First-principles data

Compound & Space group & Theory & Theoretical density [g/cm^3] \\
\hline
Bi2Ca3O7 & Cmc21 & r2SCAN & 6.10 \\
BiGaIn & P21/m & r²SCAN+rVV10 & 8.41 \\